Simulation summary

ordered Hf$_{0.5}$Zr$_{0.5}$GeO$_4$ (No. 119) by PET-MAD-S 1.6 (machine-learned potential) → bulk modulus K 214 GPa
Ba$_2$SrMg (No. 123), using the Ba$_2$SrZn cell parameters by DFT-PBEsol (remark: doubtful) → ⟨v$_F$⟩ 2.284 10⁵ m/s
BaSrCdAs$_2$ (No. 36), biaxially strained by -3% in the (001) plane, cell otherwise fixed by DFT-PBEsol → E$_{strain}$ 20.93 meV/atom, average of the two in-plane principal stresses (tension taken as positive) -4.076 GPa
FeGa$_2$Si (No. 194), -2.4% equibiaxial strain in (0001) by r2SCAN+rVV10+SOC → computed energy gap 0.00 eV